Simulation summary

HSE06 hybrid DFT gives Ga2AuPd [P4/mmm] a ΔH_f of -0.40 eV/atom.

GGA-PBEsol gives Fe2Ba2LiN3 [C2/c] a ΔH_f of -0.63 eV/atom.

GGA-PBEsol gives zirconium dodecaboride (ZrB12) [Fm-3m] a ΔH_f of -0.23 eV/atom.

PET-OMat-S (machine-learned potential) predicts that Ge6S5 [C2/m] has a ΔH_f of -0.06 eV/atom.